Relaxed structures from a DFT study of an Al vacancy near the interface of pseudomorphic Al0.25Ga0.75N on GaN(0001)

They can include metastable forms and reference structures, such as a clean host or a free molecule. Learned potentials proposed many of the starting structures, and made any amorphous part.

A periodic cell (Al19Ga140N160, charge +2, net moment 1 μB), relaxed in HSE06:
319
Lattice="12.7344 0 0 0 11.0283 0 0 0 25.7721" pbc="T T T"
N 3.196 1.847 0.638
N 0.021 1.844 0.682
N 6.377 1.847 0.698
N 9.567 1.845 0.659
N 1.607 4.598 0.688
N 4.785 4.602 0.698
N 7.971 4.603 0.711
N 11.161 4.6 0.701
N 0.013 7.362 0.653
N 3.193 7.367 0.702
N 6.378 7.362 0.665
N 9.564 7.362 0.706
N 1.605 10.126 0.682
N 4.782 10.123 0.69
N 7.972 10.116 0.707
N 11.154 10.116 0.696
Ga 1.611 0.931 1.334
Ga 4.781 0.932 1.336
Ga 7.977 0.93 1.337
Ga 11.154 0.928 1.332
Ga 0.016 3.681 1.342
Ga 3.195 3.677 1.336
Ga 6.379 3.685 1.349
Ga 9.566 3.678 1.34
Ga 1.598 6.443 1.332
Ga 4.789 6.446 1.338
Ga 7.966 6.446 1.343
Ga 11.161 6.444 1.337
Ga 0.013 9.194 1.331
Ga 3.192 9.203 1.343
Ga 6.375 9.196 1.337
Ga 9.563 9.198 1.351
N 1.601 0.925 3.283
N 4.778 0.926 3.286
N 7.966 0.926 3.288
N 11.149 0.925 3.284
N 0.008 3.679 3.29
N 3.189 3.677 3.285
N 6.372 3.681 3.296
N 9.558 3.679 3.29
N 1.596 6.437 3.284
N 4.781 6.438 3.289
N 7.962 6.44 3.293
N 11.151 6.439 3.288
N 0.008 9.194 3.283
N 3.188 9.197 3.29
N 6.37 9.195 3.288
N 9.557 9.196 3.297
Ga 0.006 1.841 3.931
Ga 3.189 1.843 3.937
Ga 6.372 1.842 3.933
Ga 9.557 1.842 3.934
Ga 1.598 4.599 3.931
Ga 4.779 4.6 3.933
Ga 7.965 4.6 3.933
Ga 11.149 4.599 3.931
Ga 0.006 7.357 3.933
Ga 3.188 7.356 3.93
Ga 6.371 7.358 3.936
Ga 9.557 7.356 3.933
Ga 1.596 10.115 3.931
Ga 4.779 10.115 3.933
Ga 7.963 10.115 3.932
Ga 11.15 10.114 3.93
N 0 1.838 5.886
N 3.183 1.839 5.89
N 6.365 1.839 5.888
N 9.55 1.838 5.889
N 1.592 4.596 5.886
N 4.774 4.596 5.888
N 7.958 4.596 5.889
N 11.143 4.595 5.886
N 0.001 7.353 5.887
N 3.183 7.353 5.886
N 6.365 7.354 5.891
N 9.55 7.352 5.889
N 1.591 10.111 5.887
N 4.774 10.111 5.888
N 7.957 10.111 5.888
N 11.143 10.11 5.886
Ga 1.59 0.919 6.526
Ga 4.774 0.919 6.527
Ga 7.956 0.92 6.525
Ga 11.142 0.919 6.524
Ga 0 3.677 6.525
Ga 3.182 3.677 6.527
Ga 6.365 3.677 6.527
Ga 9.55 3.677 6.525
Ga 1.592 6.433 6.525
Ga 4.773 6.434 6.527
Ga 7.957 6.434 6.526
Ga 11.142 6.433 6.524
Ga -0.001 9.191 6.524
Ga 3.182 9.19 6.526
Ga 6.365 9.192 6.526
Ga 9.549 9.191 6.524
N 1.584 0.915 8.486
N 4.767 0.916 8.487
N 7.949 0.917 8.485
N 11.135 0.916 8.483
N 3.177 3.673 8.487
N 6.358 3.673 8.489
N 9.543 3.674 8.485
N 12.729 3.673 8.486
N 1.587 6.429 8.486
N 4.767 6.429 8.488
N 7.95 6.43 8.486
N 11.136 6.429 8.483
N 3.177 9.186 8.489
N 6.357 9.188 8.486
N 9.542 9.188 8.486
N 12.727 9.186 8.484
Ga 3.175 1.835 9.117
Ga 6.357 1.834 9.12
Ga 9.541 1.835 9.113
Ga 12.725 1.834 9.116
Ga 1.586 4.592 9.119
Ga 4.766 4.593 9.122
Ga 7.951 4.593 9.118
Ga 11.135 4.592 9.116
Ga 3.176 7.348 9.122
Ga 6.358 7.35 9.117
Ga 9.543 7.347 9.114
Ga 12.728 7.347 9.114
Ga 1.583 10.105 9.117
Ga 4.768 10.108 9.12
Ga 7.948 10.107 9.117
Ga 11.135 10.106 9.114
N 3.168 1.831 11.082
N 6.348 1.831 11.088
N 9.533 1.831 11.076
N 12.719 1.829 11.082
N 1.585 4.587 11.087
N 4.759 4.589 11.091
N 7.946 4.59 11.085
N 11.13 4.587 11.081
N 3.172 7.343 11.09
N 6.351 7.348 11.082
N 9.537 7.342 11.078
N 12.725 7.341 11.076
N 1.577 10.101 11.083
N 4.762 10.108 11.088
N 7.939 10.105 11.083
N 11.131 10.102 11.078
Ga 1.575 0.91 11.704
Ga 4.755 0.916 11.717
Ga 7.942 0.915 11.712
Ga 11.122 0.912 11.704
Ga 3.171 3.664 11.718
Ga 6.353 3.67 11.707
Ga 9.537 3.668 11.707
Ga 12.723 3.669 11.702
Ga 1.578 6.423 11.714
Ga 4.764 6.426 11.719
Ga 7.943 6.43 11.71
Ga 11.131 6.426 11.706
Ga 3.171 9.184 11.705
Ga 6.349 9.184 11.716
Ga 9.534 9.183 11.693
Ga 12.719 9.177 11.705
N 9.524 9.18 13.65
N 1.592 0.919 13.677
N 4.714 0.934 13.701
N 7.957 0.931 13.687
N 11.086 0.925 13.676
N 3.169 3.619 13.701
N 9.534 3.634 13.677
N 6.347 3.668 13.674
N 12.726 3.664 13.667
N 1.551 6.429 13.692
N 4.787 6.436 13.697
N 7.908 6.447 13.681
N 11.156 6.437 13.676
N 12.713 9.137 13.677
N 3.167 9.185 13.672
N 6.336 9.154 13.693
Al 3.138 1.814 14.276
Ga 6.339 1.833 14.297
Al 9.524 1.831 14.265
Ga 12.707 1.822 14.274
Ga 1.584 4.575 14.298
Ga 4.756 4.581 14.299
Ga 7.945 4.592 14.281
Ga 11.129 4.583 14.281
Ga 3.167 7.345 14.29
Al 6.348 7.348 14.278
Ga 9.535 7.344 14.279
Al 12.718 7.331 14.269
Ga 1.563 10.094 14.276
Ga 4.751 10.112 14.301
Ga 7.939 10.101 14.283
Ga 11.116 10.093 14.272
N 3.089 1.788 16.214
N 9.511 1.83 16.167
N 12.693 1.847 16.248
N 7.917 4.578 16.247
N 11.171 4.556 16.249
N 12.728 7.314 16.172
N 6.341 7.357 16.186
N 9.54 7.374 16.244
N 11.083 10.069 16.235
N 6.313 1.869 16.29
N 1.582 4.536 16.297
N 4.773 4.552 16.294
N 3.167 7.386 16.262
N 1.581 10.067 16.251
N 4.711 10.13 16.3
N 7.96 10.087 16.251
Ga 7.934 0.914 16.839
Ga 11.085 0.896 16.823
Al 12.726 3.648 16.833
Al 6.368 3.683 16.847
Ga 9.54 3.661 16.834
Ga 1.581 6.412 16.846
Ga 4.762 6.435 16.844
Ga 7.939 6.44 16.84
Ga 11.134 6.415 16.838
Ga 12.691 9.143 16.825
Al 3.152 9.192 16.838
Ga 6.338 9.195 16.849
Al 9.522 9.175 16.832
Ga 1.499 0.865 16.893
Ga 4.692 0.967 16.854
Ga 3.184 3.588 16.853
N 0.042 3.597 18.729
N 6.412 3.715 18.741
N 3.129 9.241 18.735
N 9.515 9.182 18.727
N 7.958 0.945 18.803
N 11.07 0.905 18.781
N 9.562 3.634 18.796
N 1.587 6.372 18.813
N 11.178 6.418 18.8
N 4.788 6.46 18.809
N 7.913 6.481 18.802
N 12.698 9.104 18.783
N 6.297 9.223 18.816
N 4.565 1.216 18.961
N 3.337 3.359 18.96
Ga 0.013 1.732 19.326
Ga 1.504 10.162 19.329
Al 9.547 1.838 19.4
Ga 6.434 1.933 19.447
Ga 1.575 4.511 19.446
Ga 4.886 4.634 19.447
Ga 8 4.631 19.413
Ga 11.166 4.559 19.402
Al 0.003 7.31 19.399
Ga 3.162 7.369 19.413
Al 6.356 7.39 19.406
Ga 9.556 7.356 19.404
Ga 4.683 10.132 19.449
Ga 7.947 10.113 19.413
Ga 11.105 10.076 19.389
N 3.6 2.085 19.567
N 3.359 1.946 20.951
N 9.577 1.849 21.284
N 0.039 1.872 21.291
N 0.02 7.352 21.282
N 6.382 7.38 21.289
N 1.636 10.121 21.293
N 11.12 10.092 21.344
N 6.421 1.912 21.373
N 1.588 4.574 21.364
N 4.861 4.619 21.372
N 7.961 4.599 21.363
N 11.205 4.573 21.351
N 3.193 7.411 21.358
N 9.57 7.396 21.357
N 4.747 10.12 21.367
N 8.003 10.105 21.362
Ga 1.578 0.91 21.896
Ga 4.854 0.935 21.938
Ga 3.235 3.743 21.937
Ga 0.001 9.183 21.949
Ga 8.013 0.929 21.985
Ga 11.151 0.919 21.951
Al 0.018 3.671 21.957
Al 6.417 3.711 21.998
Ga 9.578 3.677 21.974
Ga 11.164 6.439 21.967
Ga 1.596 6.455 21.973
Ga 4.805 6.486 21.984
Ga 7.971 6.459 21.976
Al 3.183 9.21 21.96
Ga 6.389 9.197 21.978
Al 9.563 9.193 21.97
N 1.673 0.965 23.834
N 0.02 3.679 23.838
N 3.193 9.205 23.84
N 8.014 0.95 23.924
N 11.136 0.949 23.899
N 4.752 0.965 23.868
N 3.21 3.635 23.867
N 9.571 3.647 23.919
N 6.392 3.694 23.87
N 1.575 6.458 23.913
N 4.822 6.47 23.923
N 7.938 6.469 23.922
N 11.194 6.461 23.914
N 0.022 9.164 23.897
N 6.377 9.168 23.919
N 9.566 9.201 23.855
Al 9.575 1.849 24.54
Ga 0.024 1.853 24.511
Al 3.208 1.854 24.522
Ga 6.391 1.86 24.53
Ga 1.604 4.596 24.517
Ga 4.803 4.608 24.53
Ga 7.981 4.611 24.543
Ga 11.167 4.601 24.53
Al 0.015 7.362 24.534
Ga 3.195 7.371 24.533
Al 6.383 7.367 24.548
Ga 9.568 7.368 24.534
Ga 1.613 10.122 24.511
Ga 4.779 10.122 24.519
Ga 7.981 10.116 24.538
Ga 11.154 10.115 24.524

A periodic cell (Al19Ga140N160, charge +2, net moment 1 μB), relaxed in HSE06:
319
Lattice="12.7344 0 0 0 11.0283 0 0 0 25.7721" pbc="T T T"
N 3.169 1.823 0.641
N 6.343 1.824 0.693
N 9.531 1.826 0.672
N 12.719 1.826 0.71
N 1.583 4.575 0.688
N 4.754 4.574 0.682
N 7.938 4.581 0.71
N 11.128 4.581 0.715
N 3.17 7.339 0.711
N 6.349 7.338 0.667
N 9.534 7.342 0.716
N 12.721 7.336 0.672
N 1.578 10.095 0.714
N 4.757 10.102 0.699
N 7.944 10.096 0.717
N 11.124 10.095 0.721
Ga 1.583 0.91 1.339
Ga 4.751 0.911 1.341
Ga 7.943 0.912 1.343
Ga 11.121 0.91 1.347
Ga 3.168 3.653 1.335
Ga 6.345 3.662 1.343
Ga 9.534 3.659 1.347
Ga 12.723 3.665 1.349
Ga 1.574 6.416 1.338
Ga 4.764 6.415 1.336
Ga 7.938 6.424 1.345
Ga 11.132 6.423 1.347
Ga 6.349 9.172 1.342
Ga 12.719 9.169 1.347
Ga 3.17 9.177 1.353
Ga 9.535 9.177 1.363
N 1.586 0.913 3.29
N 4.762 0.913 3.289
N 7.947 0.914 3.293
N 11.131 0.913 3.296
N 3.174 3.664 3.286
N 6.354 3.667 3.292
N 9.54 3.667 3.296
N 12.727 3.669 3.296
N 1.581 6.423 3.289
N 4.767 6.422 3.288
N 7.946 6.426 3.295
N 11.134 6.427 3.296
N 3.175 9.182 3.299
N 6.355 9.181 3.292
N 9.539 9.183 3.307
N 12.726 9.18 3.297
Ga 3.174 1.831 3.938
Ga 6.356 1.831 3.934
Ga 9.54 1.831 3.938
Ga 12.726 1.831 3.932
Ga 1.585 4.587 3.932
Ga 4.764 4.586 3.932
Ga 7.948 4.587 3.932
Ga 11.134 4.588 3.933
Ga 3.175 7.342 3.93
Ga 6.356 7.344 3.935
Ga 9.541 7.343 3.937
Ga 12.727 7.343 3.937
Ga 1.583 10.103 3.934
Ga 4.766 10.103 3.935
Ga 7.947 10.103 3.936
Ga 11.135 10.103 3.936
N 3.181 1.836 5.891
N 6.362 1.835 5.889
N 9.547 1.835 5.891
N 12.732 1.835 5.888
N 1.59 4.592 5.887
N 4.771 4.592 5.888
N 7.954 4.592 5.888
N 11.14 4.593 5.887
N 9.547 7.35 5.89
N 12.732 7.35 5.89
N 3.18 7.35 5.886
N 6.363 7.351 5.889
N 1.589 10.108 5.889
N 4.772 10.109 5.89
N 7.954 10.108 5.891
N 11.14 10.107 5.89
Ga 1.589 0.917 6.525
Ga 4.772 0.917 6.527
Ga 7.955 0.918 6.526
Ga 11.141 0.917 6.523
Ga 3.18 3.674 6.524
Ga 6.364 3.674 6.524
Ga 9.548 3.675 6.522
Ga 12.732 3.674 6.522
Ga 1.589 6.431 6.522
Ga 4.771 6.431 6.52
Ga 7.956 6.431 6.521
Ga 11.14 6.431 6.523
Ga 3.181 9.189 6.524
Ga 6.363 9.19 6.525
Ga 9.549 9.189 6.524
Ga 12.732 9.189 6.523
N 1.596 0.923 8.484
N 4.779 0.922 8.489
N 7.962 0.924 8.486
N 11.147 0.922 8.481
N 0.002 3.679 8.482
N 3.185 3.678 8.484
N 6.37 3.678 8.487
N 9.555 3.68 8.48
N 1.594 6.437 8.48
N 4.777 6.437 8.478
N 7.962 6.437 8.479
N 11.146 6.436 8.481
N 0.003 9.195 8.481
N 3.187 9.195 8.486
N 6.368 9.196 8.486
N 9.555 9.194 8.485
Ga 0.003 1.842 9.111
Ga 3.187 1.842 9.114
Ga 6.371 1.84 9.116
Ga 9.558 1.843 9.109
Ga 1.593 4.601 9.11
Ga 4.777 4.601 9.107
Ga 7.967 4.601 9.108
Ga 11.146 4.6 9.112
Ga 0.003 7.358 9.11
Ga 3.185 7.354 9.11
Ga 6.371 7.355 9.105
Ga 9.556 7.355 9.111
Ga 1.592 10.114 9.111
Ga 4.778 10.114 9.117
Ga 7.963 10.113 9.11
Ga 11.149 10.115 9.114
N 0.01 1.844 11.074
N 3.194 1.847 11.084
N 6.376 1.842 11.091
N 9.567 1.847 11.072
N 1.598 4.606 11.072
N 4.782 4.609 11.07
N 7.975 4.606 11.071
N 11.152 4.605 11.076
N 0.007 7.365 11.071
N 3.19 7.36 11.073
N 6.377 7.36 11.066
N 9.562 7.359 11.074
N 1.596 10.121 11.076
N 4.784 10.122 11.094
N 7.969 10.118 11.075
N 11.156 10.122 11.08
Ga 1.596 0.928 11.701
Ga 4.781 0.932 11.708
Ga 7.983 0.927 11.694
Ga 11.158 0.931 11.712
Ga 0.008 3.682 11.698
Ga 3.19 3.694 11.694
Ga 6.379 3.696 11.678
Ga 9.564 3.684 11.703
Ga 1.594 6.444 11.701
Ga 4.785 6.448 11.698
Ga 7.97 6.445 11.699
Ga 11.155 6.443 11.703
Ga 0.009 9.199 11.711
Ga 3.181 9.196 11.69
Ga 6.383 9.193 11.692
Ga 9.566 9.198 11.691
N 6.387 3.704 13.636
N 9.569 9.205 13.649
N 1.633 0.949 13.674
N 8.024 0.947 13.672
N 4.761 0.954 13.734
N 11.142 0.952 13.688
N 0.013 3.678 13.656
N 3.194 3.671 13.659
N 9.569 3.654 13.674
N 1.569 6.467 13.666
N 4.817 6.471 13.665
N 7.946 6.467 13.669
N 11.188 6.463 13.672
N 0.019 9.177 13.685
N 3.18 9.201 13.657
N 6.388 9.165 13.669
Al 3.16 1.887 14.233
Ga 6.43 1.88 14.217
Ga 4.785 10.077 14.227
Ga 0.027 1.851 14.309
Al 9.587 1.856 14.27
Ga 1.594 4.616 14.279
Ga 4.789 4.617 14.269
Ga 7.984 4.616 14.271
Ga 11.163 4.608 14.281
Al 0.012 7.37 14.268
Ga 3.188 7.355 14.278
Al 6.383 7.358 14.261
Ga 9.57 7.368 14.276
Ga 1.601 10.135 14.303
Ga 7.984 10.117 14.273
Ga 11.158 10.123 14.287
N 3.194 1.891 16.166
N 6.41 1.895 16.242
N 9.589 1.852 16.177
N 1.563 4.599 16.223
N 4.838 4.603 16.217
N 7.953 4.594 16.237
N 11.193 4.589 16.245
N 0.01 7.38 16.166
N 3.194 7.402 16.241
N 6.382 7.376 16.164
N 9.567 7.407 16.24
N 8.003 10.109 16.245
N 0.068 1.871 16.302
N 1.643 10.14 16.292
N 4.756 10.101 16.256
N 11.127 10.112 16.253
Ga 4.791 0.952 16.382
Ga 8.012 0.931 16.819
Al 0.025 3.694 16.848
Al 6.383 3.716 16.811
Ga 9.575 3.688 16.838
Ga 1.585 6.448 16.838
Ga 4.795 6.452 16.838
Ga 7.972 6.457 16.822
Ga 11.165 6.452 16.836
Ga 0.009 9.2 16.848
Al 3.179 9.191 16.834
Ga 6.394 9.193 16.827
Al 9.571 9.204 16.838
Ga 11.182 0.935 16.856
Ga 1.688 0.962 16.927
Ga 3.201 3.74 16.89
N 0.004 3.686 18.741
N 6.385 3.713 18.71
N 3.186 3.862 18.746
N 3.159 9.169 18.73
N 9.551 9.215 18.737
N 8.03 0.947 18.791
N 11.182 0.953 18.821
N 9.56 3.648 18.803
N 1.519 6.496 18.791
N 4.84 6.504 18.795
N 7.943 6.482 18.787
N 11.169 6.465 18.797
N 6.37 9.192 18.8
N 12.727 9.176 18.81
N 1.793 0.962 19.044
Al 9.629 1.855 19.409
Ga 1.601 4.61 19.376
Ga 4.752 4.611 19.381
Ga 11.162 4.609 19.411
Ga 7.996 4.651 19.403
Ga 3.161 7.287 19.398
Al 6.391 7.343 19.408
Ga 9.565 7.38 19.41
Al 12.715 7.364 19.411
Ga 7.982 10.114 19.429
Ga 11.14 10.121 19.426
Ga 0.043 1.904 19.478
Ga 6.691 2.059 19.504
Ga 4.726 9.795 19.516
Ga 1.587 10.037 19.47
N 3.054 1.248 19.678
N 3.045 1.639 21.045
N 9.518 1.829 21.29
N 6.328 1.858 21.335
N 1.519 4.562 21.343
N 4.789 4.55 21.342
N 6.356 7.341 21.292
N 12.707 7.332 21.298
N 12.686 1.868 21.406
N 7.904 4.563 21.352
N 11.15 4.567 21.365
N 3.167 7.364 21.355
N 9.533 7.382 21.364
N 1.586 10.027 21.399
N 4.723 10.044 21.374
N 7.973 10.082 21.371
N 11.088 10.082 21.376
Ga 3.138 3.655 21.847
Ga 4.717 0.887 21.907
Ga 1.491 0.85 21.992
Ga 7.963 0.895 22.001
Ga 11.094 0.908 21.998
Al 6.337 3.689 21.983
Ga 9.534 3.661 21.981
Al 12.704 3.674 21.989
Ga 1.558 6.417 21.973
Ga 4.764 6.417 21.97
Ga 7.942 6.427 21.983
Ga 11.128 6.422 21.983
Al 3.138 9.14 22.012
Ga 6.38 9.149 22.007
Ga 12.688 9.139 22.002
Al 9.538 9.174 21.988
N 3.159 3.583 23.826
N 1.601 0.914 23.914
N 4.704 0.925 23.852
N 7.966 0.925 23.928
N 11.079 0.922 23.939
N 9.528 3.622 23.926
N 6.349 3.656 23.853
N 12.708 3.662 23.869
N 1.541 6.432 23.921
N 4.79 6.429 23.916
N 7.905 6.437 23.926
N 11.155 6.438 23.93
N 6.347 9.134 23.934
N 12.708 9.13 23.942
N 3.164 9.166 23.878
N 9.528 9.176 23.87
Al 3.156 1.817 24.522
Ga 6.335 1.827 24.524
Ga 12.706 1.833 24.541
Ga 1.575 4.564 24.51
Ga 4.746 4.561 24.505
Ga 7.936 4.578 24.541
Ga 11.125 4.581 24.545
Ga 3.165 7.328 24.544
Ga 9.533 7.342 24.546
Ga 1.571 10.08 24.549
Ga 4.747 10.093 24.531
Al 9.528 1.829 24.557
Al 6.346 7.328 24.551
Al 12.715 7.328 24.554
Ga 7.947 10.089 24.553
Ga 11.114 10.09 24.553

A periodic cell (Al19Ga140N160, charge +1), relaxed in HSE06:
319
Lattice="12.7344 0 0 0 11.0283 0 0 0 25.7721" pbc="T T T"
N 3.182 1.838 0.666
N 6.367 1.84 0.72
N 9.549 1.838 0.674
N 12.732 1.84 0.72
N 1.588 4.594 0.72
N 4.777 4.595 0.72
N 7.956 4.594 0.718
N 11.143 4.594 0.718
N 3.182 7.353 0.719
N 6.366 7.352 0.673
N 9.55 7.354 0.716
N 12.733 7.352 0.674
N 1.592 10.107 0.72
N 4.772 10.107 0.72
N 7.96 10.108 0.717
N 11.139 10.108 0.717
Ga 1.596 0.922 1.345
Ga 4.768 0.922 1.345
Ga 7.963 0.921 1.347
Ga 11.135 0.921 1.347
Ga 3.182 3.669 1.345
Ga 9.549 3.67 1.347
Ga 1.585 6.437 1.348
Ga 4.78 6.437 1.348
Ga 7.954 6.436 1.346
Ga 11.145 6.436 1.346
Ga 6.367 9.184 1.347
Ga 12.731 9.184 1.347
Ga 6.367 3.676 1.36
Ga 12.731 3.676 1.361
Ga 3.182 9.189 1.361
Ga 9.549 9.189 1.358
N 1.593 0.92 3.297
N 4.772 0.92 3.297
N 7.959 0.919 3.299
N 11.139 0.919 3.299
N 3.182 3.673 3.297
N 6.366 3.676 3.307
N 9.549 3.674 3.299
N 12.733 3.676 3.307
N 1.589 6.434 3.3
N 4.776 6.434 3.299
N 7.956 6.434 3.298
N 11.143 6.434 3.298
N 3.182 9.19 3.307
N 6.366 9.188 3.299
N 9.549 9.19 3.306
N 12.733 9.188 3.299
Ga -0.001 1.836 3.937
Ga 3.182 1.838 3.94
Ga 6.366 1.836 3.937
Ga 9.55 1.838 3.941
Ga 1.592 4.595 3.937
Ga 4.773 4.595 3.937
Ga 7.959 4.596 3.937
Ga 11.14 4.596 3.937
Ga 3.182 7.351 3.938
Ga 6.366 7.352 3.941
Ga 9.55 7.351 3.937
Ga 12.733 7.352 3.941
Ga 1.589 10.11 3.937
Ga 4.775 10.11 3.937
Ga 7.957 10.109 3.937
Ga 11.142 10.109 3.937
N -0.001 1.837 5.891
N 3.183 1.838 5.893
N 6.366 1.837 5.891
N 9.55 1.837 5.893
N 1.591 4.595 5.891
N 4.774 4.595 5.891
N 7.958 4.595 5.891
N 11.141 4.595 5.891
N -0.001 7.352 5.893
N 3.183 7.352 5.892
N 6.366 7.352 5.893
N 9.55 7.351 5.89
N 1.591 10.109 5.891
N 4.775 10.109 5.891
N 7.958 10.109 5.891
N 11.142 10.109 5.891
Ga 1.591 0.918 6.526
Ga 4.775 0.918 6.526
Ga 7.957 0.918 6.526
Ga 11.142 0.918 6.526
Ga -0.001 3.676 6.526
Ga 3.183 3.676 6.526
Ga 6.366 3.676 6.526
Ga 9.55 3.676 6.525
Ga 1.591 6.432 6.526
Ga 4.774 6.432 6.526
Ga 7.959 6.433 6.526
Ga 11.141 6.433 6.526
Ga -0.001 9.19 6.526
Ga 3.183 9.19 6.526
Ga 6.366 9.19 6.526
Ga 9.55 9.19 6.525
N 1.591 0.918 8.482
N 4.774 0.918 8.482
N 7.958 0.918 8.481
N 11.142 0.918 8.481
N -0.001 3.675 8.484
N 3.183 3.675 8.482
N 6.366 3.675 8.484
N 9.55 3.676 8.48
N 1.591 6.432 8.481
N 4.774 6.432 8.481
N 7.959 6.433 8.48
N 11.141 6.433 8.48
N -0.001 9.19 8.481
N 3.183 9.19 8.484
N 6.366 9.19 8.481
N 9.55 9.189 8.482
Ga -0.001 1.836 9.114
Ga 3.183 1.837 9.113
Ga 6.367 1.836 9.114
Ga 9.55 1.838 9.11
Ga 1.592 4.595 9.114
Ga 4.773 4.595 9.114
Ga 7.96 4.596 9.113
Ga 11.14 4.596 9.113
Ga 3.183 7.35 9.112
Ga 6.367 7.351 9.111
Ga 9.55 7.351 9.114
Ga 12.733 7.351 9.111
Ga 1.589 10.109 9.114
Ga 4.776 10.109 9.114
Ga 7.958 10.109 9.113
Ga 11.142 10.109 9.113
N -0.001 1.834 11.074
N 3.183 1.837 11.071
N 6.367 1.834 11.074
N 9.55 1.838 11.066
N 1.594 4.596 11.074
N 4.772 4.596 11.074
N 7.962 4.597 11.071
N 11.139 4.597 11.071
N 3.183 7.348 11.07
N 9.55 7.349 11.072
N 6.367 7.351 11.066
N 12.733 7.351 11.066
N 1.588 10.11 11.074
N 4.778 10.11 11.074
N 7.957 10.11 11.071
N 11.143 10.11 11.072
Ga 1.592 0.919 11.704
Ga 4.774 0.919 11.704
Ga 7.962 0.918 11.702
Ga 11.138 0.918 11.702
Ga 3.183 3.674 11.704
Ga 6.369 3.677 11.689
Ga 9.55 3.674 11.704
Ga 12.731 3.676 11.689
Ga 1.589 6.435 11.702
Ga 4.777 6.435 11.702
Ga 7.957 6.434 11.705
Ga 11.143 6.434 11.705
Ga 3.183 9.188 11.689
Ga 6.369 9.186 11.702
Ga 9.55 9.189 11.694
Ga 12.731 9.186 11.703
N 6.37 3.678 13.639
N 12.73 3.677 13.64
N 3.183 9.185 13.64
N 9.55 9.19 13.646
N 1.621 0.935 13.674
N 4.745 0.935 13.675
N 7.991 0.934 13.666
N 11.11 0.934 13.666
N 3.183 3.641 13.675
N 9.55 3.641 13.669
N 7.93 6.45 13.669
N 11.171 6.45 13.669
N 1.56 6.452 13.667
N 4.806 6.452 13.667
N 6.37 9.153 13.667
N 12.73 9.153 13.667
Al 3.183 1.837 14.255
Ga 6.375 1.843 14.267
Al 9.55 1.838 14.264
Ga 12.726 1.842 14.268
Ga 1.582 4.598 14.268
Ga 4.784 4.598 14.267
Ga 7.96 4.595 14.278
Ga 11.141 4.595 14.279
Ga 3.183 7.351 14.278
Al 6.37 7.351 14.264
Ga 9.55 7.354 14.28
Al 12.731 7.351 14.264
Ga 1.591 10.099 14.268
Ga 4.775 10.098 14.267
Ga 7.961 10.108 14.279
Ga 11.139 10.108 14.279
N 3.184 1.837 16.181
N 9.551 1.839 16.163
N 6.374 1.878 16.228
N 12.729 1.878 16.229
N 1.553 4.579 16.23
N 4.814 4.579 16.229
N 7.93 4.578 16.241
N 11.171 4.578 16.241
N 3.183 7.381 16.242
N 6.37 7.351 16.164
N 9.551 7.389 16.241
N 12.732 7.35 16.164
N 1.623 10.081 16.229
N 4.743 10.08 16.229
N 7.988 10.093 16.241
N 11.112 10.093 16.242
Ga 1.591 0.917 16.783
Ga 4.777 0.916 16.781
Ga 7.969 0.923 16.834
Ga 11.132 0.923 16.835
Ga 3.184 3.676 16.783
Al 6.372 3.678 16.83
Ga 9.55 3.668 16.838
Al 12.729 3.677 16.83
Ga 1.58 6.438 16.835
Ga 4.787 6.438 16.835
Ga 7.955 6.437 16.838
Ga 11.146 6.437 16.838
Al 3.183 9.184 16.83
Ga 6.37 9.179 16.835
Al 9.55 9.191 16.837
Ga 12.73 9.178 16.835
N 1.367 0.786 18.715
N 5 0.787 18.712
N 6.375 3.68 18.733
N 12.725 3.68 18.734
N 3.184 3.938 18.715
N 3.182 9.18 18.734
N 9.55 9.19 18.733
N 8.007 0.936 18.798
N 11.094 0.935 18.799
N 9.55 3.637 18.801
N 7.932 6.449 18.801
N 11.168 6.449 18.801
N 1.547 6.468 18.8
N 4.82 6.47 18.8
N 6.382 9.14 18.798
N 12.717 9.139 18.799
Al 9.55 1.842 19.408
Ga 6.427 1.879 19.433
Ga 12.673 1.878 19.435
Ga 1.522 4.626 19.435
Ga 4.844 4.628 19.434
Ga 7.967 4.599 19.41
Ga 11.133 4.598 19.41
Ga 3.183 7.345 19.41
Al 12.715 7.349 19.409
Al 6.385 7.35 19.408
Ga 9.55 7.363 19.408
Ga 1.592 10.031 19.433
Ga 4.772 10.033 19.432
Ga 7.971 10.106 19.407
Ga 11.129 10.105 19.408
N 9.549 1.841 21.297
N 6.371 7.351 21.297
N 12.728 7.35 21.298
N 6.375 1.88 21.373
N 12.723 1.88 21.375
N 1.548 4.583 21.375
N 4.816 4.584 21.374
N 7.926 4.575 21.368
N 11.173 4.575 21.368
N 3.183 7.388 21.368
N 9.55 7.389 21.366
N 1.62 10.078 21.374
N 4.744 10.078 21.373
N 7.991 10.092 21.366
N 11.108 10.092 21.367
N 3.18 1.839 21.569
Ga 1.542 0.891 21.991
Ga 4.82 0.892 21.989
Ga 7.978 0.919 21.984
Ga 11.12 0.919 21.984
Ga 3.182 3.732 21.992
Al 6.373 3.68 21.992
Ga 9.549 3.668 21.981
Al 12.726 3.68 21.993
Ga 7.955 6.436 21.979
Ga 11.144 6.436 21.98
Ga 1.577 6.451 21.985
Ga 4.788 6.451 21.985
Al 3.182 9.184 21.992
Ga 6.38 9.173 21.983
Al 9.549 9.188 21.977
Ga 12.718 9.172 21.984
N 1.615 0.933 23.94
N 4.748 0.933 23.938
N 7.993 0.939 23.933
N 11.105 0.938 23.933
N 3.182 3.647 23.94
N 9.549 3.636 23.932
N 6.366 3.676 23.876
N 12.732 3.676 23.876
N 1.555 6.455 23.933
N 4.809 6.455 23.933
N 7.924 6.452 23.931
N 11.175 6.452 23.931
N 6.368 9.149 23.932
N 12.73 9.149 23.933
N 3.182 9.189 23.875
N 9.549 9.19 23.867
Al 3.182 1.838 24.542
Ga 6.373 1.845 24.548
Ga 12.725 1.845 24.549
Ga 1.579 4.598 24.549
Ga 4.785 4.598 24.549
Ga 7.956 4.594 24.544
Ga 11.142 4.594 24.544
Ga 3.182 7.355 24.546
Ga 9.549 7.358 24.54
Ga 1.592 10.098 24.549
Ga 4.772 10.098 24.548
Ga 7.964 10.106 24.542
Ga 11.134 10.105 24.543
Al 9.549 1.839 24.552
Al 6.369 7.352 24.552
Al 12.729 7.351 24.552
